HSE06 hybrid DFT gives ErAgSn (P63mc, hexagonal) a undoped conductivity over relaxation time (300 K) of 92 ×10¹⁸ per Ω m s, a undoped conductivity over relaxation time (600 K) of 92 ×10¹⁸ per Ω m s and a undoped conductivity over relaxation time (900 K) of 93 ×10¹⁸ per Ω m s.
r2SCAN+rVV10 gives beta-gallium selenide (P63/mmc, hexagonal) (for T = 600 K) a median speed (heat carriers along the worst direction) of 1.0 km/s and a median lifetime (heat carriers along the worst direction) of 39 ps.